DFT results

At the rev-vdW-DF2 on r2SCAN+rVV10 geometries level, one tungsten atom on an unsupported, defect-free monolayer of 1H-MoS$_{2}$ (remark: the same calculation in r2SCAN+rVV10 missed its lab check; a lower state that displaces an atom of the sheet isn't counted) shows a −ΔE$_{ads}$ at the most stable site, relative to the free atom of 3.98 eV.

According to HSE06+rVV10 on r2SCAN+rVV10 geometries, one nickel atom on an unsupported, defect-free monolayer of 1H-WSe$_{2}$ (remark: the same calculation in r2SCAN+rVV10 missed its lab check) has a −ΔE$_{ads}$ at the most stable site, relative to the free atom of 1.78 eV and an energy at the penetration transition state, referenced to the free atom of -0.29 eV.

According to HSE06+rVV10 on r2SCAN+rVV10 geometries, single K atom on a freestanding h-BN sheet, one layer thick, with a divacancy (remark: the same calculation in r2SCAN+rVV10 missed its lab check) has a −ΔE$_{ads}$ at the most stable site, relative to the free atom of 3.76 eV, an energy at the penetration transition state, referenced to the free atom of 1.17 eV, a ΔE at the most stable site, relative to an adatom on the defect-free sheet of -3.57 eV and an energy at the top of the pass-through path measured from the adatom state on the pristine monolayer of 1.36 eV.

At the r2SCAN+rVV10 level, one Mo atom on free-standing monolayer 1T-TiS2 with one S vacancy in the upper face (remark: this method missed its lab check) shows a −ΔE$_{ads}$ at the most stable site, relative to the free atom of 4.01 eV, an energy at the penetration transition state, referenced to the free atom of -2.43 eV, an energy change on moving one Mo atom from the bulk to its most stable site of 1.99 eV, an energy relative to bulk Mo at the transition state for passing through of 3.56 eV, a ΔE at the most stable site, relative to an adatom on the defect-free sheet of 0.02 eV and an energy at the top of the pass-through path measured from the adatom state on the pristine monolayer of 1.60 eV.

At the HSE06+rVV10 on r2SCAN+rVV10 geometries level, single calcium atom on free-standing graphene with a divacancy whose 4 rim carbons each carry one H (remark: the same calculation in r2SCAN+rVV10 missed its lab check) shows a −ΔE$_{ads}$ at the most stable site, relative to the free atom of 1.33 eV, an energy at the penetration transition state, referenced to the free atom of 1.04 eV, a ΔE at the most stable site, relative to an adatom on the defect-free sheet of -0.43 eV and an energy at the top of the pass-through path measured from the adatom state on the pristine monolayer of 1.94 eV.

At the PBEsol on rescaled r2SCAN geometries level, the C-P pair (interstitial C and P on Cu's site) in Cu (Fm-3m) (108-site supercell, 4.04 Å apart, sharing 1 host neighbour, C beside 6 Cu) (remark: not checked against measurements; may not be converged with the k-mesh) shows a pair binding energy (positive when binding is favorable) of -0.007 eV.

At the PBEsol on rescaled r2SCAN geometries level, the O-O pair (O off-centre on a vacant Ir site) in Ir (Fm$\bar{3}$m, No. 225) (108-site supercell, 3.05 Å apart, on lattice sites 3.85 Å apart, sharing no host neighbours, each O beside 3 Ir) (remark: the same calculation in r2SCAN missed its lab check on indium's pairs in Cu and Ag; may include binding to the vacancy beside O; the interaction reaches far, so further shells and periodic images may matter) shows a pair binding energy (positive when binding is favorable) of 0.280 eV.

According to HSE06+rVV10 on r2SCAN+rVV10 geometries, one cesium atom on an unsupported, defect-free monolayer of 1H-WSe$_{2}$ (remark: the same calculation in r2SCAN+rVV10 missed its lab check) has a −ΔE$_{ads}$ at the most stable site, relative to the free atom of 1.41 eV and an energy at the penetration transition state, referenced to the free atom of 9.64 eV.

At the HSE06+rVV10 on r2SCAN+rVV10 geometries level, 1T-HfSe$_{2}$ monolayer, free-standing, with one top-side Se point vacancy and one Cr atom (remark: the same calculation in r2SCAN+rVV10 missed its lab check) shows a −ΔE$_{ads}$ at the most stable site, relative to the free atom of 2.47 eV and a ΔE at the most stable site, relative to an adatom on the defect-free sheet of -0.43 eV.

At the HSE06+rVV10 on r2SCAN+rVV10 geometries level, single W atom on suspended graphene with a hexavacancy (one C6 ring missing) whose 6 rim atoms are each saturated with one F (remark: the same calculation in r2SCAN+rVV10 missed its lab check; a lower state that displaces an atom of the sheet isn't counted) shows a −ΔE$_{ads}$ at the most stable site, relative to the free atom of 1.68 eV and a ΔE at the most stable site, relative to an adatom on the defect-free sheet of -1.12 eV.

At the HSE06+rVV10 on r2SCAN+rVV10 geometries level, one Sr atom on free-standing pristine monolayer 1H-MoTe2 (remark: the same calculation in r2SCAN+rVV10 missed its lab check) shows a −ΔE$_{ads}$ at the most stable site, relative to the free atom of 1.49 eV and an energy at the penetration transition state, referenced to the free atom of 1.11 eV.

At the r2SCAN+rVV10 level, Zn adatom on free-standing O-doped 1H-MoS$_{2}$ monolayer (one upper-face S replaced by O) (remark: this method missed its lab check) shows a −ΔE$_{ads}$ at the most stable site, relative to the free atom of 0.40 eV, an energy at the penetration transition state, referenced to the free atom of 4.80 eV, an energy change on moving one Zn atom from the bulk to its most stable site of 1.29 eV, an energy relative to bulk Zn at the transition state for passing through of 6.49 eV, a ΔE at the most stable site, relative to an adatom on the defect-free sheet of -0.20 eV and an energy at the top of the pass-through path measured from the adatom state on the pristine monolayer of 4.99 eV.

According to r2SCAN+rVV10 on rev-vdW-DF2 geometries, one tantalum atom on an unsupported, defect-free monolayer of 1H-TaS$_{2}$ (remark: this method missed its lab check; noisy, as this method makes the sheet falsely magnetic) has a −ΔE$_{ads}$ at the most stable site, relative to the free atom of 6.95 eV and an energy at the penetration transition state, referenced to the free atom of -4.01 eV.

According to PBEsol on rescaled r2SCAN geometries, the Al-F pair (Al on Mo's site and F off-centre on a vacant Mo site) in Mo (Im$\bar{3}$m, No. 229) (108-atom host supercell) (remark: the same calculation in r2SCAN missed its lab check on indium's pairs in Cu and Ag; may include binding to the vacancy beside F) has an E$_{b}$ of the most stable configuration found (E$_{b}$ > 0 for attraction) of 0.294 eV.

According to rev-vdW-DF2 on r2SCAN+rVV10 geometries, one Cr atom on free-standing graphene with a divacancy rebuilt as three pentagons and three heptagons (remark: the same calculation in r2SCAN+rVV10 missed its lab check) has a −ΔE$_{ads}$ at the most stable site, relative to the free atom of 1.65 eV, an energy at the penetration transition state, referenced to the free atom of 1.17 eV, a ΔE at the most stable site, relative to an adatom on the defect-free sheet of -1.24 eV and an energy at the top of the pass-through path measured from the adatom state on the pristine monolayer of 1.58 eV.

According to r2SCAN+rVV10, one Cu atom on free-standing monolayer 1T-HfSe2 with two Se vacancies, one in each face and as close as they can be (remark: this method missed its lab check; the empty opening is metastable) has a −ΔE$_{ads}$ at the most stable site, relative to the free atom of 4.00 eV, an energy at the penetration transition state, referenced to the free atom of -3.28 eV, an energy change on moving one Cu atom from the bulk to its most stable site of 0.13 eV, an energy relative to bulk Cu at the transition state for passing through of 0.85 eV, a ΔE at the most stable site, relative to an adatom on the defect-free sheet of -1.13 eV and an energy at the top of the pass-through path measured from the adatom state on the pristine monolayer of -0.41 eV.

According to r2SCAN+rVV10, Cu adatom on free-standing single-layer 1H-MoS$_{2}$ under 2% biaxial tensile strain, with one S vacancy in the top face and one in the bottom face as close as possible (remark: this method missed its lab check) has a −ΔE$_{ads}$ at the most stable site, relative to the free atom of 3.34 eV, an energy at the penetration transition state, referenced to the free atom of -1.47 eV, an energy change on moving one Cu atom from the bulk to its most stable site of 0.79 eV, an energy relative to bulk Cu at the transition state for passing through of 2.66 eV, a ΔE at the most stable site, relative to an adatom on the defect-free sheet of -1.40 eV and an energy at the top of the pass-through path measured from the adatom state on the pristine monolayer of 0.48 eV.

According to r2SCAN+rVV10, one K atom on free-standing monolayer 1H-WSe2 with one W vacancy (remark: this method missed its lab check) has a −ΔE$_{ads}$ at the most stable site, relative to the free atom of 2.95 eV, an energy at the penetration transition state, referenced to the free atom of -0.18 eV, an energy change on moving one K atom from the bulk to its most stable site of -2.03 eV, an energy relative to bulk K at the transition state for passing through of 0.74 eV, a ΔE at the most stable site, relative to an adatom on the defect-free sheet of -1.73 eV and an energy at the top of the pass-through path measured from the adatom state on the pristine monolayer of 1.04 eV.

According to RPBE on rev-vdW-DF2 geometries, one strontium atom on an unsupported, defect-free monolayer of 1H-NbS$_{2}$ (remark: the same calculation in r2SCAN+rVV10 missed its lab check) has a −ΔE$_{ads}$ at the most stable site, relative to the free atom of 4.47 eV and an energy at the penetration transition state, referenced to the free atom of 1.61 eV.

At the RPBE on r2SCAN+rVV10 geometries level, single Pb atom on free-standing monolayer 1H-WSe$_{2}$ with a single W vacancy (remark: the same calculation in r2SCAN+rVV10 missed its lab check) shows a −ΔE$_{ads}$ at the most stable site, relative to the free atom of 2.03 eV, an energy at the penetration transition state, referenced to the free atom of -0.76 eV, a ΔE at the most stable site, relative to an adatom on the defect-free sheet of -1.61 eV and an energy at the top of the pass-through path measured from the adatom state on the pristine monolayer of -0.34 eV.

According to RPBE on r2SCAN+rVV10 geometries, one Hf atom on a suspended graphene membrane with a four-atom pore made by removing one C and the three atoms bonded to it (remark: the same calculation in r2SCAN+rVV10 missed its lab check) has a −ΔE$_{ads}$ at the most stable site, relative to the free atom of 5.64 eV, an energy at the penetration transition state, referenced to the free atom of -5.42 eV, a ΔE at the most stable site, relative to an adatom on the defect-free sheet of -4.75 eV and an energy at the top of the pass-through path measured from the adatom state on the pristine monolayer of -4.53 eV.

According to HSE06+rVV10 on r2SCAN+rVV10 geometries, single Y atom on freestanding monolayer h-BN with one B vacancy (remark: the same calculation in r2SCAN+rVV10 missed its lab check) has a −ΔE$_{ads}$ at the most stable site, relative to the free atom of 11.79 eV, an energy at the penetration transition state, referenced to the free atom of -8.46 eV, a ΔE at the most stable site, relative to an adatom on the defect-free sheet of -11.27 eV and an energy at the top of the pass-through path measured from the adatom state on the pristine monolayer of -7.93 eV.

According to rev-vdW-DF2 on r2SCAN+rVV10 geometries, lone sodium atom on a free-standing one-layer 1H-WSe$_{2}$ membrane with a top-side Se vacancy dimer (remark: the same calculation in r2SCAN+rVV10 missed its lab check) has a −ΔE$_{ads}$ at the most stable site, relative to the free atom of 1.80 eV, an energy at the penetration transition state, referenced to the free atom of 4.06 eV, a ΔE at the most stable site, relative to an adatom on the defect-free sheet of -1.28 eV and an energy at the top of the pass-through path measured from the adatom state on the pristine monolayer of 4.58 eV.

According to RPBE on rescaled r2SCAN geometries, the N-O pair (interstitial N and interstitial O) in Rh (Fm$\bar{3}$m, No. 225) (108-site supercell, pair separation 3.32 Å, 1 common host neighbor, N coordinated by 6 Rh and O by 4 Rh) (remark: not checked against measurements) has a pair binding energy (positive when binding is favorable) of -0.154 eV.

According to rev-vdW-DF2 on r2SCAN+rVV10 geometries, Bi adatom on free-standing O-doped 1H-MoS$_{2}$ monolayer (one upper-face S replaced by O) (remark: the same calculation in r2SCAN+rVV10 missed its lab check) has a −ΔE$_{ads}$ at the most stable site, relative to the free atom of 0.55 eV, an energy at the penetration transition state, referenced to the free atom of 6.56 eV, a ΔE at the most stable site, relative to an adatom on the defect-free sheet of -0.14 eV and an energy at the top of the pass-through path measured from the adatom state on the pristine monolayer of 6.96 eV.

At the rev-vdW-DF2 level, one yttrium atom on an unsupported, defect-free monolayer of 1H-NbS$_{2}$ (remark: the same calculation in r2SCAN+rVV10 missed its lab check) shows a −ΔE$_{ads}$ at the most stable site, relative to the free atom of 7.20 eV, an energy at the penetration transition state, referenced to the free atom of -2.63 eV, an energy change on moving one Y atom from the bulk to its most stable site of -2.97 eV and an energy relative to bulk Y at the transition state for passing through of 1.60 eV.

At the HSE06+rVV10 on r2SCAN+rVV10 geometries level, a single Ir adatom on freestanding graphene with a trivacancy (V3) (remark: the same calculation in r2SCAN+rVV10 missed its lab check) shows a −ΔE$_{ads}$ at the most stable site, relative to the free atom of 9.67 eV and a ΔE at the most stable site, relative to an adatom on the defect-free sheet of -8.50 eV.

At the RPBE on rescaled r2SCAN geometries level, the Ti-O pair (Ti on Al's site and interstitial O) in CuAl$_{2}$ (I4/mcm, No. 140) (θ phase, 96-atom host supercell) (remark: not checked against measurements; the interaction reaches far, so further shells and periodic images may matter) shows an E$_{b}$ of the most stable configuration found (E$_{b}$ > 0 for attraction) of 0.092 eV.

At the rev-vdW-DF2 on r2SCAN+rVV10 geometries level, single W atom on a freestanding h-BN sheet, one layer thick, with a divacancy (remark: the same calculation in r2SCAN+rVV10 missed its lab check) shows a −ΔE$_{ads}$ at the most stable site, relative to the free atom of 9.30 eV, an energy at the penetration transition state, referenced to the free atom of -8.41 eV, a ΔE at the most stable site, relative to an adatom on the defect-free sheet of -8.96 eV and an energy at the top of the pass-through path measured from the adatom state on the pristine monolayer of -8.06 eV.

According to rev-vdW-DF2 on r2SCAN+rVV10 geometries, one Zn atom on free-standing monolayer 1H-MoSe2 with one Se vacancy in the upper face (remark: the same calculation in r2SCAN+rVV10 missed its lab check) has a −ΔE$_{ads}$ at the most stable site, relative to the free atom of 0.74 eV, an energy at the penetration transition state, referenced to the free atom of 3.17 eV, a ΔE at the most stable site, relative to an adatom on the defect-free sheet of -0.59 eV and an energy at the top of the pass-through path measured from the adatom state on the pristine monolayer of 3.32 eV.

At the r2SCAN+rVV10 level, one Ta atom on a free-standing 1H-WS$_{2}$ monolayer with a top-bottom S vacancy pair at the closest possible separation (remark: this method missed its lab check) shows a −ΔE$_{ads}$ at the most stable site, relative to the free atom of 5.85 eV, an energy at the penetration transition state, referenced to the free atom of -1.70 eV, an energy change on moving one Ta atom from the bulk to its most stable site of 2.46 eV, an energy relative to bulk Ta at the transition state for passing through of 6.61 eV, a ΔE at the most stable site, relative to an adatom on the defect-free sheet of -3.49 eV and an energy at the top of the pass-through path measured from the adatom state on the pristine monolayer of 0.65 eV.

According to HSE06+rVV10 on r2SCAN+rVV10 geometries, one Ni atom on free-standing monolayer h-BN with a four-atom hole (one B and its three neighbours) (remark: the same calculation in r2SCAN+rVV10 missed its lab check) has a −ΔE$_{ads}$ at the most stable site, relative to the free atom of 3.10 eV and a ΔE at the most stable site, relative to an adatom on the defect-free sheet of -2.87 eV.